DFT results

We ran r2SCAN on Ti4MoCu3 (P4/mmm) and found that its d(log moment)/d(log volume) is 0.81 and its bulk modulus B is 142 GPa.
We ran r2SCAN on CoZnGa (Pmmm) and found that its d(log moment)/d(log volume) is 3.31 and its bulk modulus B is 110 GPa.
When ScCoNiAl (F-43m) is calculated with r2SCAN, the d(log moment)/d(log volume) is 1.48 and the bulk modulus B is 132 GPa.
We ran r2SCAN on FeNi6Zn (P4/mmm) and found that its d(log moment)/d(log volume) is 0.58 and its bulk modulus B is 201 GPa.
We ran r2SCAN+rVV10 on La10Ga5Br4 (I4/mcm) and found that its d(log moment)/d(log volume) is 3.55 and its bulk modulus B is 47.0 GPa.
When Y2Sc2CBi2 (I4/mmm) is calculated with r2SCAN, the d(log moment)/d(log volume) is 1.33 and the bulk modulus B is 74.5 GPa.
We ran r2SCAN on Y5CoZn4 (P4/mmm) and found that its d(log moment)/d(log volume) is 0.94 and its bulk modulus B is 66.6 GPa.
When Ti2FeB2 (P4/mbm) is calculated with r2SCAN, the d(log moment)/d(log volume) is 5.56 and the bulk modulus B is 223 GPa.
When CrPd5Te (P4/mmm) is calculated with r2SCAN, the d(log moment)/d(log volume) is 0.33 and the bulk modulus B is 142 GPa.
We ran r2SCAN on GdNiGe2 (Cmcm) and found that its d(log moment)/d(log volume) is 0.01 and its bulk modulus B is 107 GPa.
We ran r2SCAN on Ba8SrGa2 (C2/m) and found that its d(log moment)/d(log volume) is 0.48 and its bulk modulus B is 11.3 GPa.
We ran r2SCAN on Sr2ZrRuO6 (Fm-3m) and found that its d(log moment)/d(log volume) is 0.11 and its bulk modulus B is 181 GPa.
When TlNi2S2 (I4/mmm) is calculated with r2SCAN, the d(log moment)/d(log volume) is 1.93 and the bulk modulus B is 50.6 GPa.
When Nb5VW4 (P4/mmm) is calculated with r2SCAN, the d(log moment)/d(log volume) is 6.12 and the bulk modulus B is 205 GPa.
We ran r2SCAN on Ca2MgNi16 (R3m) and found that its d(log moment)/d(log volume) is 1.02 and its bulk modulus B is 146 GPa.
When NbFeB2 (Pnma) is calculated with r2SCAN, the d(log moment)/d(log volume) is 1.53 and the bulk modulus B is 255 GPa.
We ran r2SCAN on La5In3Br (P63/mcm) and found that its d(log moment)/d(log volume) is -1.04 and its bulk modulus B is 44.1 GPa.
We ran r2SCAN on La4Y4Sc (I4/mmm) and found that its d(log moment)/d(log volume) is 2.03.
We ran r2SCAN on V5MoCr4 (P4/mmm) and found that its d(log moment)/d(log volume) is 4.43 and its bulk modulus B is 145 GPa.
We ran r2SCAN on V3S5 (P-1) and found that its d(log moment)/d(log volume) is 0.35 and its bulk modulus B is 64.0 GPa.
We ran r2SCAN on Hf2Mn3Co (R-3m) and found that its d(log moment)/d(log volume) is 1.31 and its bulk modulus B is 116 GPa.
When Ba6BiSe4 (Cmcm) is calculated with r2SCAN+rVV10, the d(log moment)/d(log volume) is 0.27 and the bulk modulus B is 32.4 GPa.
When Zr2AuZn (I4/mmm) is calculated with r2SCAN, the d(log moment)/d(log volume) is 3.93 and the bulk modulus B is 111 GPa.
When FeTa4Te4 (Pbam) is calculated with r2SCAN+rVV10, the d(log moment)/d(log volume) is 0.34 and the bulk modulus B is 21.8 GPa.